With harmonic transition-state theory on rev-vdW-DF2, we obtain for CH₃CHCHCCH* dissociation to CH₃CCHCCH* + H* at the (321) surface of molybdenum (remark: this method missed its lab check on barriers) a log10(k_1/s⁻¹), forward step, T = 200 °C of 10.2, a log10(k_1/s⁻¹), forward step, T = 300 °C of 10.8, a log10(k_1/s⁻¹), forward step, T = 400 °C of 11.2, a log₁₀(k_−1/s⁻¹), reverse step, per site with θ = 1 for each reacting adsorbate, T = 300 °C of 3.8 and a log10 of the fraction of gas-phase collisions with the surface that lead to reaction at 300 °C of 0.0.
With harmonic transition-state theory on optB88-vdW//rev-vdW-DF2, we obtain for isomerization of the cyclic adsorbate cyclo[C(C)CCCCHCH]* to ring-opened CC(C)CHCHCC* on Ru(10-15) (remark: the same calculation in rev-vdW-DF2 missed its lab check on barriers) a log10(k_1/s⁻¹), forward step, T = 200 °C of 5.3, a log10(k_1/s⁻¹), forward step, T = 300 °C of 6.7, a log10(k_1/s⁻¹), forward step, T = 400 °C of 7.7 and a base-10 logarithm of the reverse reaction rate constant in s⁻¹ at 300 °C of -1.1.
With harmonic transition-state theory on r2SCAN+rVV10//rev-vdW-DF2, we obtain for SiF* + * → F* + Si* on Rh(211), with * a surface site (remark: the same calculation in rev-vdW-DF2 missed its lab check on barriers; the slab's lower magnetic state isn't used) a log10(k_1/s⁻¹), forward step, T = 200 °C of -7.3, a log10(k_1/s⁻¹), forward step, T = 300 °C of -3.7, a log10(k_1/s⁻¹), forward step, T = 400 °C of -1.2 and a log₁₀(k_−1/s⁻¹), reverse step, per site with θ = 1 for each reacting adsorbate, T = 300 °C of 5.1.